Formula	Symmetry	Method	Result
Co₂ZrHf	Cmcm, #63	r2SCAN	local magnetic moment on Hf -0.20 μ_B; local magnetic moment on Zr -0.20 μ_B; local magnetic moment on Co 1.47 μ_B
AgV2(PO4)(P2O7)	C2/c	r2SCAN+U	local magnetic moment on V 1.52 μ_B
Y3Pt	Cmcm	r2SCAN	local magnetic moment on Pt 0.06 μ_B
C₁₀H₁₈MnN₄O₁₀	C2/m, #12	r2SCAN+U+rVV10	local magnetic moment on Mn 4.29 μ_B